{"formula": "Zr2NTe", "sg": "Pmm2, orthorhombic", "case": "+3% equibiaxial strain in (100), other strain components zero", "xc": "PBE", "average nearest-neighbor distance [Å]": 2.557, "minimum distance from Zr to its nearest neighbors [Å]": 2.371, "longest Zr–X distance (X = first-shell neighbor) [Å]": 2.522}
{"formula": "ordered CoGe0.4Si0.6", "sg": "C2/m, monoclinic", "case": "-1.5% equibiaxial strain in (001)", "xc": "PBEsol", "atomic volume [Å^3/atom]": 11.0}